DFT results

Crystal & System & Functional & Remark & Result \\
\hline
crystalline TaAlN2 on amorphous HfO2 & - & r2SCAN with HSE06 band edges & a learned potential made the glass; doubtful & p-type Schottky barrier 4.184 eV \\
tetragonal AlGaAs$_2$(112) [zincblende (110)] with a fluorite-type NiSi$_2$(111) overlayer & - & r2SCAN+rVV10 & - & minimum distance across the interface d$_{min}$ 2.35 Å; interface dipole Δ 0.07 eV \\
N substituting for Si at the Ti$_5$Si$_3$(10-11)/Si(001) interface & 0.56·10¹⁴ at./cm² & r2SCAN & another sort of site lies lower; an idealized interface; this method failed its lab check & electron Schottky barrier height shift, doped minus undoped 0.01 eV \\
tetragonal InGaSb$_2$(100) [zincblende (110)]/tetragonal CuGaS$_2$(110) heterojunction & - & r2SCAN+rVV10 with HSE06 band edges & - & E$_v$(film) - E$_v$(substrate) 1.05 eV; E$_c$(film) - E$_c$(substrate) -1.02 eV \\
hexagonal NbN(10-10) on a rhombohedral KSmS$_2$(10-14) substrate & - & r2SCAN+rVV10 with HSE06 band edges & this method failed a lab check: a barrier's change between two metals on one substrate; 4f levels left out & n-type Schottky barrier 1.69 eV; p-type Schottky barrier 1.40 eV \\
P6422 TaSi2(10-11) on P42/mnm TiO2(100) & - & r2SCAN+rVV10 with HSE06 band edges & this method failed a lab check: a barrier's change between two metals on one substrate & n-type Schottky barrier 0.45 eV; p-type Schottky barrier 2.93 eV \\
monoclinic LaTaO$_4$(100) with a cubic MgAl$_2$O$_4$(110) overlayer & - & r2SCAN+rVV10 & - & interface separation energy 1.54 J m⁻²; minimum distance across the interface d$_{min}$ 1.80 Å; interface dipole Δ 0.84 eV \\
tetragonal Sn(100) on a rhombohedral CaPdF$_6$(01-12) substrate & - & r2SCAN+rVV10 with HSE06 band edges & this method failed a lab check: a barrier's change between two metals on one substrate & n-type Schottky barrier 0.96 eV; p-type Schottky barrier 3.48 eV \\
tetragonal AlInAs$_2$(112) [zincblende (110)]/cubic TlBr(110) heterojunction & - & r2SCAN+rVV10 with HSE06 band edges & - & E$_v$(film) - E$_v$(substrate) 1.73 eV; E$_c$(film) - E$_c$(substrate) 1.28 eV \\
YSi/Si(110) interface, with S segregation & - & r2SCAN with HSE06 band edges & this method failed its lab check & n-type Schottky barrier 0.54 eV; p-type Schottky barrier 0.58 eV \\
LaRh$_2$/6H-SiC(000-1) interface & - & r2SCAN & - & interfacial energy σ 0.78 J m⁻² \\
Rh$_2$Si/α-Ga$_2$O$_3$(11-20) interface & - & r2SCAN & - & interfacial energy σ 1.54 J m⁻² \\
As substituting for Ge at the PdGe(001)/Ge(111) interface & 1.2·10¹⁴ at./cm² & r2SCAN & the Fermi level reaches a band edge; an idealized interface; this method failed its lab check & electron injection barrier at the contact 0.32 eV; Schottky barrier height for holes 0.03 eV \\
P-4m2 InGaAs2(100) [zincblende (110)] on I-42d CdGeAs2(110) & - & r2SCAN+rVV10 & not checked against measurements & E$_v$(film) - E$_v$(substrate) 0.03 eV; E$_c$(film) - E$_c$(substrate) 0.15 eV \\
bilayer with HfSSe on top of WTeS & - & HSE06 with r2SCAN's spin-orbit shift & - & calculated bandgap of the bottom layer 1.649 eV; calculated bandgap of the top layer 1.411 eV \\
tetragonal SnO$_2$(110)/tetragonal BaTe$_3$(100) heterojunction & - & r2SCAN+rVV10 with HSE06 band edges & - & E$_v$(film) - E$_v$(substrate) -2.27 eV; E$_c$(film) - E$_c$(substrate) -0.80 eV \\
orthorhombic YF$_3$(010)/chalcopyrite ZnSnSb$_2$(110) heterojunction & - & r2SCAN+rVV10 with HSE06 band edges & - & E$_v$(film) - E$_v$(substrate) -6.19 eV; E$_c$(film) - E$_c$(substrate) 3.76 eV \\
trigonal CaMg$_2$As$_2$(0001) with a hexagonal NbSe$_2$(0001) overlayer & - & r2SCAN+rVV10 & this method failed a lab check: work of separation & interface separation energy 0.76 J m⁻² \\
MoSi$_2$(110) film on Si(111) substrate, Pt on the Mo site at the interface & 1.95·10¹⁴ at./cm² & r2SCAN & another sort of site lies lower; a nearly equal site gives another shift; the contact is strongly strained; a lone dopant may differ; an idealized interface; this method failed its lab check & energy change on moving the impurity from the main interface site to a substitutional site in the silicon interior 0.93 eV; impurity energy on the Si sublattice in the first atomic plane of MoSi$_2$, referenced to the principal interfacial site -0.52 eV; ΔE (substituting for Mo in MoSi$_2$ atomic layer 2, relative to the main interface site) 0.00 eV; substitutional impurity energy on the molybdenum site in the bulk region of MoSi$_2$, referenced to the principal interface site 1.72 eV \\
Ni2In3 on InAlAs2(001) & - & r2SCAN with HSE06 band edges & this method failed its lab check & n-type Schottky barrier 0.59 eV; p-type Schottky barrier 0.77 eV \\
tetragonal InPS$_4$(100) with a fcc Pt(100) overlayer & - & r2SCAN+rVV10 & - & minimum distance across the interface d$_{min}$ 2.23 Å; interface dipole Δ -0.07 eV \\
zircon-structured YVO$_4$(100) covered by Rh(001) & - & r2SCAN+rVV10 & - & equilibrium interface separation d$_{eq}$ 1.57 Å \\
IrSn$_2$/InP(100) interface & - & r2SCAN with HSE06 band edges & this method failed its lab check & n-type Schottky barrier 0.42 eV; p-type Schottky barrier 0.92 eV \\
chalcopyrite AgGaTe$_2$(101) with an orthorhombic ZrGe$_2$(001) overlayer & - & r2SCAN+rVV10 & - & minimum distance across the interface d$_{min}$ 2.51 Å; interface dipole Δ -0.08 eV \\